r²SCAN gives B3N4Si in R-3m a cell volume per atom of 10 Å^3/atom.

r²SCAN predicts that the (10-3) face of O5Ti3 in C2/m has a surface energy per unit area of 1.0 J m⁻².

r2SCAN+U gives MgNbWO6 in P21212 (remark: the magnetic order is undecided) a largest local moment of 0.38 μ_B, a magnetic polarization J of 0.11 T and a lowest energy among non-FM spin configurations, referenced to FM of 0.0 meV per magnetic atom.

r²SCAN predicts that ReGe2 in C2/m has a bulk modulus B of 172 GPa.

r2SCAN+rVV10 gives PbCl2-type BaCl2 a bulk modulus B of 36 GPa. In the lab, it shows a bulk modulus of 47.2 GPa.

r²SCAN predicts that CDyFN2 in Cmcm has a calculated density of 6.30 g/cm^3 and a decomposition energy ΔE_d (compound minus competing phases) of 18 meV per atom.

a search for hops corrected in HSE06 (with a learned potential, which alone relaxed some or all structures) gives calcite-type BFeO3 (ion: H, by: interstitial, directions: 1) a hydrogen interstitial migration energy along the most favorable pathway (HSE06) of 0.78 eV.

r²SCAN gives the (0001) face of NRuW2 in P-6m2 an E_vac − E_F of 5.8 eV.